DFT results

Formula & Case & Method & Remark & Thermodynamically stable charge state across the entire band gap of Si [e] \\
\hline
Si dangling bond (backed by three O) with added H near the interface of nitrided SiO2 on Si(110) & 6.1 angstroms inside the SiO2 (amorphous) from interface 1 & r2SCAN meta-GGA & one site in one model; shallow levels aren't counted; a lower structure may be missing & 0.00 \\